Crystal  Symmetry  System  Functional  Result  observed
RuGa₂Al₆  P6̄2m  -  DFT-r2SCAN  density 4.699 g/cm³; mean distance to the nearest neighbour 2.578 Å; lattice constant a 7.099 Å; lattice constant c 3.258 Å; mean distance from the Ru site to its 9 nearest neighbours 2.563 Å  -
Ge₃Sn₂SeTe₄  Cm  -  DFT-r2SCAN  density 5.944 g/cm³; mean distance to the nearest neighbour 2.815 Å; lattice constant a 7.879 Å; lattice constant b 4.255 Å; lattice constant c 17.52 Å; β of the conventional cell 96.28 °  -
Ba₃CaTe₂Se₂  Ima2  -  DFT-HSE06  density 4.823 g/cm³; mean distance to the nearest neighbour 3.248 Å; lattice constant a 9.451 Å; lattice constant b 13.35 Å; lattice constant c 9.443 Å  -
URhGa₅  P4/mmm  -  DFT-PBEsol  density 9.435 g/cm³; mean distance to the nearest neighbour 2.635 Å; lattice constant a 4.261 Å; lattice constant c 6.683 Å; mean distance from the Rh site to its 8 nearest neighbours 2.524 Å  a = 4.299, c = 6.8 Å (HoGa5Co type)
NaPtTl₂F₆  I4/mmm  -  DFT-r2SCAN  density 7.754 g/cm³; mean distance to the nearest neighbour 2.256 Å; lattice constant a 5.944 Å; mean distance from the Pt site to its 6 nearest neighbours 2.079 Å  -
Sc2ZrNiCu2Ga3  Ima2  -  DFT-r2SCAN  density 6.692 g/cm³; mean distance to the nearest neighbour 2.588 Å; lattice constant a 6.941 Å; lattice constant b 11.92 Å; lattice constant c 6.912 Å  -
Ti₅Zn₃  Cmmm  -  DFT-r2SCAN  density 5.753 g/cm³; mean distance to the nearest neighbour 2.784 Å; lattice constant a 7.717 Å; lattice constant b 8.063 Å; lattice constant c 4.040 Å; mean distance from the Zn site to its 12 nearest neighbours 2.814 Å  -
Eu₃Bi₂  R3̄c  -  DFT-PBEsol  density 7.073 g/cm³; mean distance to the nearest neighbour 3.203 Å; lattice constant a 8.319 Å; lattice constant c 20.54 Å; mean distance from the Eu site to its 4 nearest neighbours 3.249 Å  -
LaNiGe  P6₃/mmc  -  DFT-r2SCAN  density 7.051 g/cm³; mean distance to the nearest neighbour 2.662 Å; lattice constant a 4.134 Å; lattice constant c 8.599 Å; mean distance from the Ni site to its 3 nearest neighbours 2.387 Å  -
NaGaCl₃Br  Cc  -  DFT-PBEsol  density 2.607 g/cm³; mean distance to the nearest neighbour 2.337 Å; lattice constant a 9.820 Å; lattice constant b 10.09 Å; lattice constant c 7.175 Å; β of the conventional cell 90.35 °  -
MnRu₃Ga₄  P4/mmm  -  DFT-PBEsol  density 9.975 g/cm³; mean distance to the nearest neighbour 2.562 Å; lattice constant a 2.994 Å; lattice constant c 11.83 Å; mean distance from the Ru site to its 8 nearest neighbours 2.580 Å  -
TiPtAu  I4mm  -  DFT-PBEsol  density 15.32 g/cm³; mean distance to the nearest neighbour 2.693 Å; lattice constant a 3.341 Å; lattice constant c 8.546 Å; mean distance from the Pt site to its 10 nearest neighbours 2.773 Å  -
Sc₄IrCoPt₂  R3̄m  -  DFT-PBEsol  density 10.40 g/cm³; mean distance to the nearest neighbour 2.744 Å; lattice constant a 4.526 Å; lattice constant c 22.18 Å; mean distance from the Pt site to its 8 nearest neighbours 2.772 Å  -
BiGaCl6  R-3  -  DFT-HSE06  density 3.993 g/cm³; mean distance to the nearest neighbour 2.424 Å; lattice constant a 6.380 Å; lattice constant c 17.39 Å; mean distance from the Ga site to its 6 nearest neighbours 2.379 Å  -
LaLuP₂  P4/mmm  ordering with P2/m symmetry, 67% of pairs unlike  DFT-r2SCAN  density 6.308 g/cm³; mean distance to the nearest neighbour 2.908 Å  -
Ta2GaGe  P63/mmc  -  DFT-r2SCAN  density 11.64 g/cm³; mean distance to the nearest neighbour 2.592 Å; lattice constant a 3.609 Å; lattice constant c 12.75 Å; mean distance from the Ge site to its 6 nearest neighbours 2.559 Å  -
CoRh₃Sb₄S₄  R3  -  DFT-HSE06  density 7.670 g/cm³; mean distance to the nearest neighbour 2.417 Å; lattice constant a 8.440 Å; lattice constant c 10.35 Å; mean distance from the Sb site to its 4 nearest neighbours 2.539 Å  -
GaBNSb  P3m1  -  r²SCAN+rVV10  density 5.836 g/cm³; mean distance to the nearest neighbour 1.993 Å; lattice constant a 3.259 Å; lattice constant c 20.07 Å; mean distance from the Ga site to its first shell of neighbours 2.800 Å  -
Sr₂CrNbO₆  C2/m  ferromagnetic (010) planes stacked antiferromagnetically  DFT-PBEsol  density 5.762 g/cm³; mean distance to the nearest neighbour 2.084 Å  -
L10 AuAg  -  -  DFT-PBEsol  density 14.97 g/cm³; mean distance from the Ag site to its 12 nearest neighbours 2.881 Å  -
Cs2PoI6  Fm-3m  +3% biaxial strain in the (110) plane  DFT-r2SCAN  density 4.546 g/cm³; mean distance to the nearest neighbour 3.276 Å; shortest distance from I to its first shell of neighbours 3.016 Å; longest distance from I to its first shell of neighbours 3.023 Å; strain normal to the (110) plane -1.509 %  -
Nb3WFe2  P4/mmm  -  DFT-PBEsol  density 10.68 g/cm³; mean distance to the nearest neighbour 2.671 Å; lattice constant a 3.120 Å; lattice constant c 9.168 Å; mean distance from the Nb site to its 14 nearest neighbours 2.862 Å  -
Ba₂ZrO₂Se₂  I4/mmm  -  DFT-HSE06  density 5.893 g/cm³; mean distance to the nearest neighbour 2.574 Å; lattice constant a 4.369 Å; lattice constant c 16.41 Å; mean distance from the Ba site to its 9 nearest neighbours 3.121 Å  -
NbS₂  R3m  -  rev-vdW-DF2  density 4.601 g/cm³; mean distance to the nearest neighbour 2.476 Å; lattice constant a 3.336 Å; lattice constant c 35.27 Å; mean distance from the Nb site to its 6 nearest neighbours 2.477 Å  NbS2 (phase not stated): density = 4.4 g/cm³
AlIn₃Se₄  P1  ordering with P1 symmetry, 50% of pairs unlike  HSE06+D3  density 4.943 g/cm³; mean distance to the nearest neighbour 2.522 Å; lattice constant a 7.897 Å; lattice constant b 7.897 Å; lattice constant c 8.849 Å  -
CsAgSe  Cmcm  -  DFT-PBEsol  density 4.563 g/cm³; mean distance to the nearest neighbour 2.826 Å; lattice constant a 5.283 Å; lattice constant b 15.94 Å; lattice constant c 5.527 Å; mean distance from the Ag site to its 4 nearest neighbours 2.614 Å  -
antiperovskite Sc₃InN  -  +1.5% [001] uniaxial strain  DFT-r2SCAN  density 4.880 g/cm³; mean distance to the nearest neighbour 2.418 Å; shortest distance from Sc to its first shell of neighbours 2.225 Å; longest distance from Sc to its first shell of neighbours 2.265 Å; mean transverse strain -0.286 %  -
SbGa₃P₂As₂  Cm  -  DFT-r2SCAN  density 4.933 g/cm³; mean distance to the nearest neighbour 2.417 Å; lattice constant a 14.32 Å; lattice constant b 3.933 Å; lattice constant c 6.901 Å; β of the conventional cell 109.9 °  -
HfTaZr₂Ge₂  P4mm  -  DFT-r2SCAN  density 10.07 g/cm³; mean distance to the nearest neighbour 2.705 Å; lattice constant a 3.854 Å; lattice constant c 7.628 Å; mean distance from the Zr site to its 8 nearest neighbours 2.794 Å  -
Cd5MgS3Te3  Cm  -  DFT-HSE06  density 4.974 g/cm³; mean distance to the nearest neighbour 2.598 Å; lattice constant a 16.23 Å; lattice constant b 4.390 Å; lattice constant c 10.36 Å; β of the conventional cell 105.4 °  -
In₂Ga₂Te₃O₃  Cm  -  r²SCAN+D3(BJ)  density 5.859 g/cm³; mean distance to the nearest neighbour 2.179 Å; lattice constant a 22.32 Å; lattice constant b 3.180 Å; lattice constant c 6.451 Å; β of the conventional cell 97.97 °  -
SnF₄  I4̄3m  -  HSE06+D3  density 4.626 g/cm³  SnF4 (tetragonal, I4/mmm): density = 4.78 g/cm³ (298 K)